| formula | system | method | remark | Hirshfeld moment of Ta [μB] | net spin moment [μB] |
|---|---|---|---|---|---|
| single Ta atom on freestanding 1T-HfSe2 monolayer with two Se vacancies at nearest sites on opposite faces | as adsorbed | r²SCAN+rVV10 | the spin state depends on the k-mesh | 0.20 | 1 |
| single Ta atom on freestanding 1T-TiS2 monolayer with two S vacancies at nearest sites on opposite faces | at the site with the largest binding energy | r²SCAN+rVV10 | the spin state depends on the k-mesh; a lower state that displaces an atom of the sheet isn't counted | 0.02 | 3 |
| single Ta atom on freestanding 1T-HfS2 monolayer with one S vacancy in the top S layer | adsorption geometry, approach from the underside | r²SCAN+rVV10 | the spin state depends on the k-mesh | 0.12 | 1 |